## monoclinic ordered HgTe$_{0.5}$S$_{0.5}$(110) slab [Cm]
r²SCAN+rVV10 results
E$_{surf}$: 0.3 J m-2

## orthorhombic In$_5$Pb(111) slab [Cmmm]
r2SCAN results
remark: perhaps lowered by a distortion
E$_{surf}$: 0.3 J m-2

## tetragonal NaAu$_4$Cd$_2$(101) slab [I4/mmm]
r2SCAN results
E$_{surf}$: 0.7 J m-2

## rhombohedral LiSbO$_3$(10$\bar{1}$4) slab [R3c]
r²SCAN+rVV10 results
remark: may be polar
E$_{surf}$: 2.0 J m-2

## triclinic Zr$_4$WMo$_7$O$_{32}$(1$\bar{1}$0) slab [P1]
r2SCAN results
E$_{surf}$: 0.7 J m-2

## monoclinic Cd$_2$Si$_2$AsP$_3$(101) slab [C2]
r²SCAN+rVV10 results
E$_{surf}$: 0.9 J m-2

## monoclinic Zr$_2$NiGe$_2$(20$\bar{1}$) slab [C2/m], spin-paired calculation
r2SCAN results
E$_{surf}$: 1.6 J m-2

## K8Ag8Bi7RhCl40 [P-1], (1-10) surface
r2SCAN results
remark: perhaps lowered by a distortion
E$_{surf}$: 0.2 J m-2